Simulation summary

Q: What does DD-PBE0 on r²SCAN geometries give for an Rh atom inserted into amorphous GeSe (charge state q = +2, electron chemical potential at midgap, average over the cells' most stable sites) (remark: not checked against measurements; a learned potential made the glass)?
A: The solution energy (against a free Rh atom) is -5.56 eV.

Task: estimate the G0W0@r²SCAN + r²SCAN relaxation energies result for Pd substituting for Mg (PdMg) in magnesium aluminate spinel (remark: less sure for a partly filled d or f shell; the host's gap may be too narrow; not converged with the cell's size; not checked against measurements).
Answer: transition level above valence band (-1/-2) 6.79 eV

Q: What does rev-vdW-DF2 give for the band of the Ge-H stretch of GeH bonded to Ge and two Si (one mode per cell) at the reacting site before the step O-H* + MoO2Cl2 → O-MoO2Cl* + HCl on Si$_{0.5}$Ge$_{0.5}$(100) with each dimer bearing OH at its Si end and H at its Ge end, on alternating sides from dimer to dimer along the row (A$_{cell}$ = 1.2 nm²) (remark: not checked against measurements; one random arrangement of the alloy)?
A: The infrared intensity (per cell, field normal to the surface) is 25 km/mol.

Q: What does harmonic transition-state theory on rev-vdW-DF2 give for the reaction cyclo[CH(O)CHCHCHCH]* → (Cp)* + O* on Ir(100) (remark: this method missed its lab check on barriers)?
A: The log10 of the forward rate constant in s⁻¹ (200 °C) is 7.4, the log10 of the forward rate constant in s⁻¹ (300 °C) is 8.5, the log10 of the forward rate constant in s⁻¹ (400 °C) is 9.2 and the log10 of the backward rate constant in s⁻¹ (300 °C, per site at unit coverages) is 0.3.

Task: estimate the r2SCAN result for hafnium impurity atoms dissolved in OsAl (Pm-3m) (chemical-potential range limited by precipitation of the pure elements or by vacancies forming spontaneously, without other compounds as competing phases) (remark: this method missed its lab check; this route is in doubt).
Answer: equilibrium activation energy of diffusion by Os vacancies, from its most stable site (Os-rich) 5.65 eV and equilibrium activation energy of diffusion by Os vacancies, from its most stable site (Al-rich) 3.36 eV

Task: estimate the HSE06 result for the S–B complex (SC–BC) in 4H-silicon carbide (lowest-energy configuration for each charge state) (remark: not checked against measurements).
Answer: relaxation volume (charge 0) 14.9 Å³, slope of the formation energy with tensile biaxial strain in the (001) plane (charge 0) -408 meV/%, slope of the formation energy with tensile strain under uniaxial stress along [100] (charge 0, minimum over orientations) -166 meV/% and slope of the formation energy with tensile strain under uniaxial stress along [100] (charge 0, maximum over orientations) -151 meV/%

Q: What does HSE06-D3//r²SCAN+rVV10 give for SF$_6$ on fluorinated anatase TiO$_2$(101) (5.2 terminal and 5.2 bridging F per nm²) (molecularly adsorbed at 0.86 per nm²) (remark: not checked against measurements)?
A: The adsorption energy (negative if bound) is -0.24 eV.

Task: estimate the r²SCAN+rVV10 result for the etch step *Ga + *OH + HF(g) + NH3(g) → *Ga-F + H2O(g) + NH3(g) (HF turning OH into H2O, with NH3 as the proton's relay) on hydroxylated β-Ga$_2$O$_3$(010) with 5.8 terminal and 5.8 bridging OH per nm² (1.37 nm² slab model).
Answer: length of the new Ga-F bond in the product 1.86 Å

Task: estimate the transition-state theory on PBEsol with r²SCAN+rVV10's prefactor result for atomic Mo on a single SnS$_2$ sheet (1T polytype, isolated adatom) (remark: the same calculation in r2SCAN+rVV10 missed its lab check on barriers; assumes that the spin changes freely along the path).
Answer: rate per path of hopping in the easiest direction (25 °C) 3.3e-17 s⁻¹, rate per path of hopping in the easiest direction (100 °C) 2.8e-11 s⁻¹, rate per path of hopping in the easiest direction (250 °C) 0.00016 s⁻¹ and rate per path of hopping in the easiest direction (400 °C) 0.92 s⁻¹

Task: estimate the HSE06 ΔSCF on r²SCAN+rVV10 geometries result for a Ge atom (in F2Ge; bonded to 2 F, and to 2 O of the surface) of the adsorbed product of the step O-H* + O-GeF3* → (O)2GeF2* + HF (earlier: GeF4 binds at O-H and loses F as HF) on amorphous SiO$_2$ surface at a coverage of 4.1 OH per nm² (surface coverage 0.69 nm⁻²) (remark: not checked against measurements; one small patch, and a learned potential made the glass; the surface is metastable, as it has a lower form; a 3p hole stands in for the 3d one; the product may have lower forms).
Answer: core-level Ge 3d5/2 binding-energy shift (relative to Ge bonded to 4 F in gaseous GeF4) -1.65 eV

Task: estimate the r2SCAN result for the Si–N complex (SiHf–NO) in ordered Hf$_{0.5}$Zr$_{0.5}$O$_2$ (Pc) (polar orthorhombic phase, Hf and Zr in alternate (001) planes, charge -1, at a 4-fold site of O, C1 symmetry, atom: the defect's N, with 1 Si, 2 Zr, 1 Hf and 6 O as neighbours).
Answer: on-site force constant (stiffest axis, with all other atoms held) 39.5 eV/Å², on-site force constant (middle axis, with all other atoms held) 15.5 eV/Å² and on-site force constant (softest axis, with all other atoms held) 12.7 eV/Å²

Q: What does HISS give for the vacancy–N complex (VIn–NO) in bixbyite indium oxide (In sublattice position coordinated by 6 O atoms, mean separation 2.19 Å, total spin magnetization 1 μB (charge state +1), 2 μB (charge state 0), metastable state of the +1 defect) (remark: one charge is never the lowest (negative U); the host also self-traps holes; from an extrapolated curve; such barriers missed their lab check, and real ones can be far lower)?
A: The classical capture barrier from the configuration-coordinate curves (hole capture at charge 0) is 0.07 eV.

Q: What does HSE06 give for vanadium (V, which isn't a vacancy) on Ga's site in zinc-blende GaAs (F-43m) (charge -1, spin 3/2, about C3v symmetry, nucleus: Ga with 4 As at 2.42 to 2.46 Å, 4.15 Å from the atom with the most spin, mean of 3 alike)?
A: The net spin on the atom (in its Voronoi cell) is 0.022 electrons, the net s spin on the atom (in its PAW sphere) is 0.012 electrons, the net p spin on the atom (in its PAW sphere) is 0.009 electrons and the net d spin on the atom (in its PAW sphere) is 0.001 electrons.

Task: estimate the RPBE//rev-vdW-DF2 result for Cl* on Si-terminated NbSi$_2$(10-12) with N preadsorbed at a coverage of 3.9 nm⁻² (lateral cell area: 1.53 nm²) (remark: the same calculation in rev-vdW-DF2 missed its lab check on clean surfaces; the surface itself rearranges; the layer rearranges into a lower form than its reference; the search may have missed a lower arrangement of the layer).
Answer: adsorption energy (negative if bound) -3.26 eV and change in adsorption energy from the clean surface (positive if weaker) -0.03 eV

Task: estimate the r²SCAN on HSE06 geometries result for the Zr–Si complex (ZrHf–SiHf) in m-hafnium oxide (q = -1, S = 1/2, approximately C1 symmetry).
Answer: net spin on all the Hf atoms 0.04 electrons, net spin on all the O atoms 0.34 electrons, net spin on all the Si atoms 0.61 electrons and net spin on all the Zr atoms 0.01 electrons

Q: What does r²SCAN-D4/SMD//B3LYP-D4 give for the Si–N bond-breaking reaction between HF and Si(OH)$_3$-NH$_2$ (silicon nitride in the cluster approximation) under aqueous conditions (no extra explicit H2O, [etchant] = 1 M, associative mechanism) (remark: this method missed its lab check)?
A: The Gibbs energy of the reactant complex relative to the separated reactants (25 °C) is -11.5 kJ/mol, the Gibbs energy of the first transition state relative to the separated reactants (Si-F forms, 25 °C) is 9.3 kJ/mol, the Gibbs energy of the intermediate relative to the separated reactants (adduct, 25 °C) is -81.5 kJ/mol, the Gibbs energy of the second transition state relative to the separated reactants (Si-N breaks, 25 °C) is -60.5 kJ/mol and the Gibbs energy of the product complex relative to the separated reactants (25 °C) is -82.3 kJ/mol.

Q: What does r2SCAN give for an O atom (bonded to 1 In and 3 Zn; 3.14 Å from the defect) at an O vacancy holding one H (charge -1; as H on metal; the missing O was bonded to 3 Zn; nearest metals Zn at 1.7 Å, Zn at 1.7 Å, Zn at 2.8 Å, Zn at 3.1 Å and In at 3.1 Å) in a-In-Zn-O (cation ratio In:Zn = 1:2) (remark: such values missed their lab check; a learned potential made the glass; it may ionize in a larger cell; metals trap two of the electrons, and in HSE06 such forms are almost never as stable as charge +1; includes a lasting rearrangement of the glass)?
A: The quadrupole coupling C_Q of ¹⁷O is 1.78 MHz and the field-gradient asymmetry η is 0.15.

Q: What does ωB97X-D3(BJ) give for the transition state of the gas-phase protolysis Pt(MeCp)(CH3)3 + PH3 → Pt(CH3)3(PH2) + MeCpH (singlet path; MeCpH: 1-methylcyclopentadiene)?
A: The magnitude of the imaginary frequency is 1109 cm-1, the C-P distance (additional bond between the two reactants) is 4.44 Å, the C-P Mayer bond order (additional bond between the two reactants) is 0.16 and the total Hirshfeld charge on the first reactant's atoms is 0.02 e.

Q: What does r2SCAN give for an O atom (bonded to 4 Zn; 3.22 Å from the defect) at interstitial H (charge -1; as H on metal; nearest metals Zn at 1.6 Å, Zn at 1.7 Å, Zn at 2.9 Å, Zn at 3.2 Å and Zn at 3.2 Å) in a-In-Zn-O (cation ratio In:Zn = 1:5) (remark: such values missed their lab check; a learned potential made the glass; usually not the lowest form at this charge; includes a lasting rearrangement of the glass; the sign means little, as η is near 1)?
A: The quadrupole coupling C_Q of ¹⁷O is -1.22 MHz and the field-gradient asymmetry η is 0.90.

Task: estimate the HSE06 result for Ge adsorbed on free-standing single-layer 2H-MoSe$_2$ (remark: not checked against measurements).
Answer: binding energy of the free neutral atom to the sheet (positive if bound) 0.87 eV

Task: estimate the r2SCAN result for tin impurity atoms dissolved in ruthenium monosilicide (Pm-3m) (chemical-potential range limited by precipitation of the pure elements or by vacancies forming spontaneously, without other compounds as competing phases) (remark: not checked against measurements).
Answer: equilibrium activation energy of diffusion as an interstitial, from its most stable site (Ru-rich) 9.72 eV and equilibrium activation energy of diffusion as an interstitial, from its most stable site (Si-rich) 9.45 eV

Task: estimate the PBEsol result for the (50-53) twin boundary in WC-type TaN (remark: not checked against measurements; a lower structure may exist).
Answer: grain boundary energy 2.727 J/m²

Q: What does TASK give for interstitial H near the interface of amorphous Al2O3 on amorphous SiO2 (2.6 Å into the amorphous Al2O3 from interface 1, bonded to 1 O at charge +1, bonded to 2 Al at charge -1) (remark: one site in one model; its depth differs with its charge; the same calculation in HSE06 missed its lab check)?
A: The transition level above valence band of amorphous Al2O3 (+1/-1) is 2.87 eV.

Q: What does HSE06 give for Ge-for-Si substitution near the SiO$_2$/Si$_3$N$_4$ interface (site with 1 N and 3 O neighbors in amorphous SiO$_2$, 0.9 Å away from interface 2) (remark: one site in one model; shallow levels aren't counted)?
A: The stable charge with the Fermi level at the VBM of amorphous Si3N4 is 0.00 e and the stable charge with the Fermi level at the CBM of amorphous Si3N4 is -2 e.